DFT results

1. amorphous InGaZnO4 (cooled at 270 K/ps), O atom (bonded to 2 In and 1 Ga; 3.69 Å from the defect) at interstitial H (charge -1; as a hydroxyl; nearest metals Zn at 2.4 Å, Ga at 2.4 Å, Ga at 2.8 Å, Ga at 3.4 Å and Ga at 3.6 Å): r²SCAN (remark: such values missed their lab check; a learned potential made the glass; metals trap two of the electrons, and in HSE06 such forms are almost never as stable as charge +1; includes a lasting rearrangement of the glass; the sign means little, as η is near 1) quadrupole coupling C_Q of ¹⁷O -4.61 MHz, field-gradient asymmetry η 0.94